Computed values

ordered Hf0.5Zr0.5S2 in No. 10 by HSE06+D3 → V/N 23.5 Å³/atom
K2LiInAs2 in No. 64, (110) facet, t_film = 4.9 Å by DFT-PBEsol → E_vac − E_CBM 2.71 eV
Fr2AsOF5 in No. 107, (100) facet, t_film = 12.7 Å by TASK → E_vac − E_CBM 0.67 eV
Cr5Al in No. 123, (101) facet, t_film = 8.2 Å by BLYP (remark: doubtful) → electron work function 3.12 eV